{"formula": "Na2GeBr4", "sg": "Cmmm", "xc": "hybrid DFT (HSE06)", "calculated band gap [eV]": 3.57}
{"formula": "PdNi2Ga", "sg": "P4/mmm", "case": "under biaxial strain of +1.6% in the (110) plane", "xc": "hybrid DFT (HSE06)", "remark": "doubtful: it relaxed to a cell whose proportions differ from the given one's by over 8%", "calculated band gap [eV]": 0.00}
{"formula": "Ti2AlN MAX phase", "case": "uniaxial strain ∥ [1-100]: +1%", "xc": "HLE17", "calculated band gap [eV]": 0.00, "experimental value": "unstrained Ti2AlN (MAX phase, P63/mmc): band gap 0 eV (a metal, no gap)"}
{"formula": "Ti6PdIn", "sg": "Pm-3", "xc": "vdW-DF", "calculated band gap [eV]": 0.00}
{"formula": "Mg7CdO8", "sg": "Cmmm", "case": "on the lattice of Mg7ZnO8", "xc": "DD-r2SCANH", "calculated band gap [eV]": 6.21}
{"formula": "Mn2OsC6As6", "sg": "P-31m", "xc": "hybrid DFT (HSE06)", "remark": "doubtful", "calculated band gap [eV]": 0.22}
{"formula": "TiV3C2", "sg": "P3m1", "case": "on the lattice of TiTa3C2", "xc": "DFT (LDA)", "calculated band gap [eV]": 0.00}
{"formula": "TiNbN2", "sg": "Pmma", "xc": "DFT (r2SCAN)", "calculated band gap [eV]": 0.00}
{"formula": "ordered Na0.5Rb0.5BiSe2", "sg": "C2", "xc": "r2SCAN+D3(BJ)-ATM", "calculated band gap [eV]": 1.52}
{"formula": "RbAgO2", "sg": "C2/c", "xc": "AM05", "calculated band gap [eV]": 1.25}
{"formula": "Gd2MnFe2", "sg": "Immm", "case": "external pressure of 2.5 GPa", "xc": "PBEsol+SOC", "calculated band gap [eV]": 0.00}
{"formula": "Rh3In", "sg": "I4/mmm", "case": "at the lattice parameters of Pd3In", "xc": "hybrid DFT (HSE06)", "calculated band gap [eV]": 0.00}
{"formula": "Y4MnFeZn2C2", "sg": "I4/mmm", "xc": "HSEsol", "calculated band gap [eV]": 0.00}
{"formula": "Sc2InAl2N5", "sg": "R3m", "xc": "hybrid DFT (HSE06)", "calculated band gap [eV]": 1.96}
{"formula": "MoNi6Zn", "sg": "P4/mmm", "xc": "AM05", "calculated band gap [eV]": 0.00}
{"formula": "alpha-MoTe2", "case": "uniaxial strain ∥ [11-20]: +2%", "xc": "DFT (LDA)", "calculated band gap [eV]": 0.70, "experimental value": "unstrained MoTe2 (2H, P63/mmc): band gap 1.0 eV"}
{"formula": "Zr3Co2In3", "sg": "P-62m", "xc": "DFT-PBEsol", "calculated band gap [eV]": 0.00}
{"formula": "wurtzite MgTe", "sg": "P63mc", "xc": "sX-LDA", "calculated band gap [eV]": 3.06, "experimental value": "band gap 3.49 eV (β, wurtzite, direct)"}
{"formula": "ZnRhF6", "sg": "R-3", "case": "under biaxial strain of +1.6% in the (0001) plane", "xc": "DFT-PBEsol", "calculated band gap [eV]": 0.00}
{"formula": "ordered K2Sr2As0.5P0.5Bi", "sg": "I4mm", "xc": "DFT (r2SCAN)", "calculated band gap [eV]": 1.19}
{"formula": "SiO2", "sg": "Ibam", "xc": "DFT (r2SCAN)", "calculated band gap [eV]": 6.44, "experimental value": "SiO2 (quartz, P3121): band gap 9.0 eV (approximate)"}
{"formula": "B2NAs", "sg": "P-4m2", "case": "uniaxial strain ∥ [001]: +0.8%", "xc": "hybrid DFT (HSE06)", "calculated band gap [eV]": 0.69}
{"formula": "A15 Nb3Ge", "case": "ε = +3% along [001], all other strain components zero", "xc": "HISS+SOC", "calculated band gap [eV]": 0.00, "experimental value": "unstrained Nb3Ge (A15, Pm-3n): band gap 0 eV (a metal, no gap)"}
{"formula": "beta-As2Te3", "case": "uniaxial strain ∥ [0001]: -3%", "xc": "HSE06+D3(BJ)", "remark": "doubtful: the gap is so narrow that the bands may be crossed or inverted", "calculated band gap [eV]": 0.12, "experimental value": "unstrained As2Te3 (C2/m): band gap 1.0 eV (298 K)"}
{"formula": "Sc2InN3", "sg": "Immm", "case": "at 10 GPa", "xc": "DFT-PBEsol", "calculated band gap [eV]": 1.02}
{"formula": "ordered Ba0.5Sr0.5O", "sg": "P4/mmm", "xc": "hybrid DFT (HSE06)", "calculated band gap [eV]": 3.57}
{"formula": "LiAuH2", "sg": "R-3m", "case": "uniaxial strain ∥ [0001]: +3%", "xc": "B1WC", "calculated band gap [eV]": 1.05}
{"formula": "L12 TiPd3", "sg": "Pm-3m", "case": "under biaxial strain of +2% in the (001) plane", "xc": "HSEsol", "calculated band gap [eV]": 0.00}
{"formula": "TiNH", "sg": "F-43m", "case": "at the lattice parameters of ZrNH", "xc": "B1WC", "calculated band gap [eV]": 1.32}
{"formula": "ordered CaAl0.5Ga1.5Te4", "sg": "Pm", "xc": "hybrid DFT (HSE06)", "calculated band gap [eV]": 1.21}
{"formula": "RbLi2F3", "sg": "Immm", "case": "at the lattice parameters of KLi2F3", "xc": "DFT (LDA)", "calculated band gap [eV]": 7.90}
{"formula": "TiMo2", "sg": "Cmmm", "case": "on the lattice of TiNb2", "xc": "hybrid DFT (HSE06)", "calculated band gap [eV]": 0.00}